| compound | space group | method | volume [Å³/atom] |
|---|---|---|---|
| LaAcAg2Ge2 | P-3m1 | r2SCAN | 25.2 |
| intermetallic SrRhPb | C2/m | r2SCAN | 27.0 |
| Fe5SiB2 | I4/mcm | r2SCAN | 9.9 |
| AgCaTeF | P4/nmm | r2SCAN | 20.8 |